DFT results

CoCr(BO3)2 (space group P2/c) was studied in Boltzmann equation in r²SCAN+U (remark: without scattering by spins), where its ratio of κ_ph along the most conductive direction to that along the least conductive (300 K, Boltzmann equation, r²SCAN+U) equals 1.23, its smallest principal value of the lattice thermal conductivity tensor at 300 K from the Boltzmann transport equation with r²SCAN+U equals 33.50 W/mK and its κ_l,avg at T = 300 K from r²SCAN+U equals 38.2 W/mK.
Cr2TiV2O10 (space group Pc) was studied in Boltzmann equation in r²SCAN+U (remark: without scattering by spins), where its ratio of κ_ph along the most conductive direction to that along the least conductive (300 K, Boltzmann equation, r²SCAN+U) equals 1.15, its smallest principal value of the lattice thermal conductivity tensor at 300 K from the Boltzmann transport equation with r²SCAN+U equals 7.56 W/mK and its κ_l,avg at T = 300 K from r²SCAN+U equals 8.00 W/mK.
BaW2O6 (barium tungsten oxide) (space group C2/m) was studied in Boltzmann equation in r²SCAN+U (remark: without scattering by spins), where its ratio of κ_ph along the most conductive direction to that along the least conductive (300 K, Boltzmann equation, r²SCAN+U) equals 2.01, its smallest principal value of the lattice thermal conductivity tensor at 300 K from the Boltzmann transport equation with r²SCAN+U equals 2.17 W/mK and its κ_l,avg at T = 300 K from r²SCAN+U equals 3.50 W/mK.
Within Boltzmann equation in r²SCAN+U, TiTaO4 (titanium tantalum oxide) (space group I41md) (remark: without scattering by spins) is found to have a ratio of κ_ph along the most conductive direction to that along the least conductive (300 K, Boltzmann equation, r²SCAN+U) of 1.12, a smallest principal value of the lattice thermal conductivity tensor at 300 K from the Boltzmann transport equation with r²SCAN+U of 9.00 W/mK and a r2SCAN+U BTE lattice thermal conductivity κ_lat at 300 K, averaged over x, y and z of 9.74 W/mK.